First-principles data

[PBEsol] Pb2HgSnTeSe3 (Pm) (remark: doubtful: the cell and its end members may not have kept one structure): energy relative to the composition-weighted average of Pb2HgSnTe4 and Pb2HgSnSe4 in their P2/m forms = 0.680 meV atom⁻¹